Simulation summary

Calculations on C₁₀H₄F₂O₂S (space group Pnma) (at 6 GPa) with LDA yield an effective mass of electrons of 1.91 m₀.
With r2SCAN, we obtain for BaSrPCl (space group R3m) an effective mass of electrons of 0.49 m₀.
Calculations on Al2SnS (space group I-42d) with r2SCAN yield an effective mass of electrons of 0.33 m₀.
With r2SCAN, we obtain for Mg₂LuTaO₆ (space group R3) (remark: doubtful) an effective mass of electrons of 2.05 m₀.
Calculations on Rb₃KIn₄Sb₄H₄ (space group R3m) with PBEsol yield an effective mass of electrons of 0.07 m₀.
With TPSS, we obtain for MoWO₆ (space group P4mm) (remark: doubtful: the gap is so narrow that the bands may be inverted) an effective mass of electrons of 0.23 m₀.
With PBEsol, we obtain for PbGe₂Br₆ (space group C2/m) (remark: doubtful: it relaxed to a cell whose proportions differ from the given one's by over 8%) an effective mass of electrons of 0.60 m₀.
Calculations on C₁₇H₁₀N₅O₈Se₄ (space group P1̄) with HSE06+D3(BJ) (remark: doubtful) yield an effective mass of electrons of 6.35 m₀.
With PBEsol, we obtain for calcium metaniobate (space group P4/mmm) (remark: doubtful) an effective mass of electrons of 0.39 m₀.
With r2SCAN, we obtain for Ba₃GeO₅ (space group P4̄3m) an effective mass of electrons of 0.41 m₀.
Calculations on KRb₅Cu₂Br₄ (space group C2/m) with r2SCAN (remark: doubtful) yield an effective mass of electrons of 0.76 m₀.
Calculations on AuScO₂ (space group R3̄m) with r2SCAN+D3(BJ) (remark: doubtful) yield an effective mass of electrons of 0.63 m₀.
Calculations on C₁₈H₁₂N₄ (space group P1̄) (at 2 GPa) with PBEsol+D3 yield an effective mass of electrons of 0.76 m₀.
Calculations on C14H24Ge2 (space group C2/m) with HSE06+D3 (remark: doubtful) yield an effective mass of electrons of 2.36 m₀.
Calculations on C₂H₈ZnN₂O₄Te₂ (space group P2₁/c) (at 8 GPa) with rVV10 (remark: doubtful: the cell isn't fully relaxed) yield an effective mass of electrons of 1.02 m₀.
Calculations on Mg₆SSeTe₄ (space group P3m1) (+1.12% shear strain between [0001] and [11-20]) with HSE06 yield an effective mass of electrons of 0.25 m₀.
With r2SCAN+D3(BJ), we obtain for C₂₆H₂₆S₂ (space group P1̄) (at 4 GPa) an effective mass of electrons of 2.07 m₀.
With HSE06, we obtain for MgZrTe2 (space group P63/mmc) (at 1 GPa) (remark: doubtful) an effective mass of electrons of 0.55 m₀.
Calculations on Sc₃InGaN₅ (space group Imm2) (-1.5% biaxial strain in the (001) plane) with PBEsol yield an effective mass of electrons of 0.30 m₀.
Calculations on Y3ScO6 (space group R-3) (+0.75% biaxial strain in the (10-10) plane) with PBEsol yield an effective mass of electrons of 0.55 m₀.
With LDA, we obtain for C₁₀H₄F₃NO₂S (space group P2₁/c) (at 4 GPa) an effective mass of electrons of 6.22 m₀.
With HSE06, we obtain for Ag₃Cd₂PO₆ (space group C2/m) an effective mass of electrons of 0.35 m₀.
Calculations on SnIBr2 (space group C2/m) with r2SCAN+D3(BJ) yield an effective mass of electrons of 0.81 m₀.
With r2SCAN, we obtain for MoWN₄ (space group P6̄m2) an effective mass of electrons of 0.67 m₀.
Calculations on CsYMnCl₆ (space group P3̄1m) with PBEsol (remark: doubtful) yield an effective mass of electrons of 2.39 m₀.
With PBEsol, we obtain for CsGaSe₃ (space group Cc) (+1.5% shear strain between [100] and [010]) an effective mass of electrons of 0.75 m₀.
Calculations on C₄H₉N₇ (space group P2₁/m) (at 6 GPa) with HSEsol (remark: doubtful) yield an effective mass of electrons of 2.26 m₀.
With r2SCAN, we obtain for corundum-type Mg₄Ta₂O₉ an effective mass of electrons of 1.25 m₀.
Calculations on KTP-type RbTiPO₅ with LDA+U (remark: doubtful) yield an effective mass of electrons of 2.22 m₀.
With r2SCAN, we obtain for NaBaTiBiO₆ (space group F4̄3m) an effective mass of electrons of 0.35 m₀.
With HSE06+D3, we obtain for magnesium metagermanate (space group P2₁/m) (+1.5% uniaxial strain along [010]) an effective mass of electrons of 0.39 m₀.
With PBEsol, we obtain for FrAg₃S₂ (space group P3̄m1) (remark: doubtful) an effective mass of electrons of 0.44 m₀.